We ran r²SCAN+D3(BJ) on VS2 (vanadium disulfide) (R-3m, No. 166) (-0.8% isotropic strain within the (0001) plane) and found that its volume is 17.0 Å³ per atom.

We ran GGA-PBEsol on Ba2NbSnO6 (Fm-3m, No. 225) and found that its volume is 14.7 Å³ per atom.